PBEsol ΔSCF on HSE06 geometries predicts that an O atom (bonded to 1 H at 0.96 Å and 2 Hf at 2.15 to 2.25 Å; bonded to the added H; 1.0 Å into the amorphous HfO2 from the interface) at an O vacancy with added NH (charge +6; 0.7 Å into the amorphous In3GaZn2O8 from the interface) in a stack of a-HfO2/a-In3GaZn2O8 stack (remark: atoms' shifts narrowly missed their lab check; one small model of the interface; includes a wider rearrangement of the stack; atoms move off their sites; the passivant doesn't stay bonded at the defect; a lower structure may be missing) has an oxygen 1s binding energy minus its average over the interior of the amorphous HfO2 lacking the defect of 1.97 eV, an O 1s core-level shift in the initial-state approximation, relative to the average for atoms inside the amorphous HfO2 in the absence of the defect of 1.36 eV and a final-state contribution to the O 1s core-level shift relative to the mean line inside defect-free amorphous HfO2 of 0.61 eV.